Calculated properties

Task: estimate the PBEsol on HSE06 geometries result for Mg on Al's site in α-Al2O3 (R-3c) (charge 0, spin 1/2, about C1 symmetry, nucleus: Al with 6 O at 1.85 to 1.95 Å, 1.94 Å from the atom with the most spin).
Answer: quadrupole coupling eQVzz/h of ²⁷Al 2.98 MHz and net spin on the atom (in its Voronoi cell) -0.003 electrons

Q: What does r2SCAN on HSE06 geometries give for a Ge substitutional on N (Ge_N) in AlN (aluminum nitride) (charge +1, spin 1, about Cs symmetry, nucleus: Al with 3 N at 1.84 to 1.87 Å and 1 Ge at 2.32 Å, 2.32 Å from the atom with the most spin, mean of 2 alike)?
A: The quadrupole coupling eQVzz/h of ²⁷Al is 9.46 MHz and the net spin on the atom (in its Voronoi cell) is 0.118 electrons.

Task: estimate the DD-PBE0 on HSE06 geometries result for a pair made of an Al substitutional on Ga and a Zn monovacancy (Al_Ga–V_Zn) in InGaZnO₄ (IGZO) (P2/m) (Ga and Zn ordered in rows, charge -1, spin 1/2, about C1 symmetry, nucleus: Al with 5 O at 1.81 to 1.99 Å, part of the defect, 3.98 Å from the atom with the most spin) (remark: this charge is never the stable one).
Answer: quadrupole coupling eQVzz/h of ²⁷Al 2.08 MHz and net spin on the atom (in its Voronoi cell) 0.000 electrons

Task: estimate the PBEsol on HSE06 geometries result for a pair made of an Al substitutional on Si and a C monovacancy (Al_Si–V_C) in 4H-silicon carbide (4H polytype, charge 0, spin 1/2, on the hexagonal site of C and the quasi-cubic site of Si, about Cs symmetry, nucleus: Al with 3 C at 1.96 to 1.97 Å, part of the defect, 3.11 Å from the atom with the most spin).
Answer: quadrupole coupling eQVzz/h of ²⁷Al 21.0 MHz and net spin on the atom (in its Voronoi cell) 0.029 electrons